First-principles data

When an H-containing As vacancy near the interface of Al2O3 on an As-terminated GaAs(001) surface (distance from interface 1 0.7 Å, within GaAs, upper (001) face ending in As and adjoining Al2O3) is calculated with r2SCAN (remark: one site in one model; shallow levels aren't counted; includes a wider rearrangement of the stack; a stable charge may be missing; its depth differs with its charge), the equilibrium trap charge state with the Fermi level at Ev of GaAs is 0.00 e and the stable charge state at the CBM of GaAs is -2 e. When As_Ga near the HfO2/GaAs(110) interface (4.9 Å into GaAs from interface 2, lower (110) face of GaAs against HfO2, site bonded to 4 As) is calculated with HISS (remark: one site in one model; shallow levels aren't counted), the equilibrium trap charge state with the Fermi level at Ev of GaAs is 2 e and the stable charge state at the CBM of GaAs is -2 e.